{"compound": "Σ5(210) grain boundary in Cu with S in hole 1 and its roomy atom taken out and its tight atom taken out, in a 4-fold cell", "method": "PET-MAD (a learned potential)", "E_seg per defect [eV]": -0.528, "excess volume per unit grain boundary area [Å]": 0.659}
{"compound": "(10-13) boundary between ruthenium grains with interstitial sulfur impurities in cavities 1 and 3", "method": "PET-MAD (a learned potential)", "E_seg per defect [eV]": -0.868, "interfacial energy of the grain boundary [J m-2]": -0.625, "excess volume per unit grain boundary area [Å]": 1.21}
{"compound": "Σ5(210) GB in Cu with interstitial C at site 1, substitutional C at the expanded site and the compressed site left vacant", "method": "PET-MAD (a learned potential)", "E_seg per defect [eV]": -1.09, "interfacial energy of the grain boundary [J m-2]": -1.35, "excess volume per unit grain boundary area [Å]": 1.65}
{"compound": "(11-22) grain boundary in ruthenium with carbon occupying interstitial position 1", "method": "LDA (Quantum ESPRESSO, on a learned potential's structure, mesh ang: 40)", "E_seg per defect [eV]": -1.06}
{"compound": "S-doped Mo Σ13(510) GB (S_i at site 1 + S_Mo at the tight site)", "method": "r2SCAN (our DFT code, relaxing)", "E_seg per defect [eV]": -2.50, "excess volume per unit grain boundary area [Å]": 1.12, "area-specific resistance [fΩ m²]": 1.457}